Simulation summary

When Ba$_{6}$AuAs in P$\bar{3}$1c is calculated with r2SCAN meta-GGA, the net spin moment is 0.01 μB per atom.
We ran r2SCAN meta-GGA on FeRuRhGa in F$\bar{4}$3m and found that its net spin moment is 1.05 μB per atom.
We ran r2SCAN meta-GGA on Sc$_{2}$FePtC in P4/mmm and found that its net spin moment is 0.00 μB per atom.
We ran r2SCAN+U on YBiNi$_{2}$O$_{6}$ in R3 and found that its net spin moment is 0.00 μB per atom.
We ran r2SCAN+U on SrFeF6 in P-1 and found that its net spin moment is 0.50 μB per atom.
When Zr$_{2}$Co$_{4}$P$_{3}$ in P$\bar{6}$2m is calculated with r2SCAN meta-GGA, the net spin moment is 0.06 μB per atom.
We ran r2SCAN+U on La$_{2}$NiO$_{3}$F$_{2}$ in Cccm and found that its net spin moment is 0.00 μB per atom.
When Fe$_{6}$CoRh$_{5}$ in Immm is calculated with r2SCAN meta-GGA, the net spin moment is 2.23 μB per atom.
When Na2CdNiF6 in P21/c is calculated with r2SCAN+U, the net spin moment is 0.00 μB per atom.
When Ti$_{4}$Rh$_{3}$Zn in P4/mmm is calculated with r2SCAN meta-GGA, the net spin moment is 0.00 μB per atom.
We ran r2SCAN+U on γ-MnO$_{2}$ in C2/m and found that its net spin moment is 0.33 μB per atom.
We ran r2SCAN meta-GGA on K$_{2}$NaAgF$_{6}$ in Fm$\bar{3}$m and found that its net spin moment is 0.00 μB per atom.
Measurements on CoNi (Fm-3m) find a saturation moment per atom of 1.2 μB (extrapolated to 0 K and infinite field, magnetic induction). When CoNi in Pmma is calculated with r2SCAN meta-GGA, the net spin moment is 1.32 μB per atom.
When AgVBr$_{4}$ in C2/c is calculated with r2SCAN+U+rVV10, the net spin moment is 0.33 μB per atom.
When CeCu₅Au in Pnma is calculated with r2SCAN meta-GGA, the net spin moment is 0.00 μB per atom.
When RbGdFeO$_{3}$ in P2$_{1}$/m is calculated with r2SCAN+U, the net spin moment is 0.00 μB per atom.
When RbAg$_{2}$VBr$_{6}$ in P1 is calculated with r2SCAN+U+rVV10, the net spin moment is 0.20 μB per atom.
We ran r2SCAN meta-GGA on MnPdPtCu in F$\bar{4}$3m and found that its net spin moment is 0.00 μB per atom.
When LiCe2GaS5 in Cmc21 is calculated with r2SCAN meta-GGA, the net spin moment is 0.22 μB per atom.
When La2Ni3Cu in Fmmm is calculated with r2SCAN meta-GGA, the net spin moment is 0.00 μB per atom.
When Cu$_{2}$FeOCl$_{2}$ in Cmc2$_{1}$ is calculated with r2SCAN+U, the net spin moment is 0.00 μB per atom.
When YCoB$_{5}$O$_{10}$ in P2$_{1}$/c is calculated with r2SCAN+U, the net spin moment is 0.18 μB per atom.
When C$_{12}$H$_{8}$N$_{4}$NiO$_{2}$ in P2$_{1}$/c is calculated with r2SCAN+rVV10, the net spin moment is 0.00 μB per atom.
When Li4FeP6O18 in P1 is calculated with r2SCAN+U, the net spin moment is 0.14 μB per atom.